cubic Pt (110)/tetragonal Pb₂ZrTiO₆ (110) [perovskite (100)] was studied in r²SCAN+rVV10 (remark: this method failed a lab check: work of separation), where its work of separation per unit area equals 1.69 J m-2. Within r²SCAN+rVV10, cubic CoSi (100)/orthorhombic BaTiO₃ (100) (remark: this method failed a lab check: work of separation) is found to have a work of separation per unit area of 1.49 J m-2. cubic VTc (100)/trigonal Te (101̄0) was studied in r²SCAN+rVV10 (remark: this method failed a lab check: work of separation), where its work of separation per unit area equals 3.25 J m-2. hexagonal Lu (0001)/hexagonal Ru (0001) was studied in r²SCAN+rVV10, where its work of separation per unit area equals 4.43 J m-2, its minimum interfacial distance equals 2.51 Å and its ΔΦ (Lu relative to Ru) equals -1.71 eV.